DFT results

formula  system  theory  remark  segregation energy from the film's middle (negative if favorable) [eV per La]
slab model of the monoclinic ZrO<sub>2</sub> (001) surface (P21/c, free-standing, 6 cation layers)  2×1 surface cell, unpassivated surfaces, 1 La_Zr and 1 F_O co-doping per 54 Å² supercell, dopants in the first (outermost) cation layer  r2SCAN+rVV10  this method missed its lab check  -1.803